Computed values

crystal & symmetry & system & method & computed band gap E_g [eV] \\
\hline
TiMoGe2Si2 & Amm2 & uniaxially strained by +1% along [001] & hybrid DFT (HSE06) & 0.0 \\